Computed values

Nb [No. 229], vacancy-mediated Si diffusion, substitutional on the Nb site, paired with V_Nb / optB86b-vdW on r2SCAN geometries (remark: not checked against measurements) / migration energy for three-dimensional diffusion 0.85 eV / highest saddle-point energy for solute jumps, relative to the most stable solute–vacancy pair 0.85 eV / solute–vacancy binding energy (positive = attractive) 0.45 eV
single CH₄ molecule on freestanding monolayer h-BN with a pore formed by removing one N atom and its three neighbors and replacing the 6 edge atoms with O / transition-state theory on r2SCAN+rVV10 (remark: not checked against measurements; rough, by a factor of ten or more; no tunnelling) / log10 of the through-sheet barrier-crossing rate (s⁻¹ per pore, from the gas phase at 1 bar, 25 °C) -29.1 / log₁₀ of the preexponential factor A in s⁻¹ for crossing the membrane, per opening, from gas at 25 °C and 1 bar 2.7 / log10 of the through-sheet barrier-crossing rate (s⁻¹ per pore, from the gas phase at 1 bar, 400 °C) -10.0 / log₁₀ of the preexponential factor A in s⁻¹ for crossing the membrane, per opening, from gas at 400 °C and 1 bar 4.1
single gas-phase pair of neutral Co and Mo atoms, lowest state identified, atoms colliding head-on, vs. initial relative kinetic energy / scalar-relativistic r2SCAN (remark: not checked against measurements; r2SCAN's free Co atom has a configuration that isn't the lowest in CCSD(T)) / closest-approach distance at 1 eV 1.681 Å / closest-approach distance at 3 eV 1.569 Å / closest-approach distance at 10 eV 1.405 Å / closest-approach distance at 30 eV 1.224 Å / closest-approach distance at 100 eV 1.001 Å
monoclinic ZrO2 [P21/c], F on O's site, threefold O site, charge +1, no free-carrier scattering, 1e20 defects/cm³, axes a < b < c / HSE06 (partly with r2SCAN force constants) + T-matrix and Boltzmann transport (remark: the same calculation in r2SCAN missed its lab check on dopants that give free carriers; the defect's scattering is probably a little low; the host's anharmonic force constants fit less well than usual) / lattice thermal conductivity κ_lat in the [100] direction at 300 K 10.5 W/m-K / κ_ph (∥ b, T = 300 K) 12.6 W/m-K / κ_lat normal to the ab plane at 300 K 9.24 W/m-K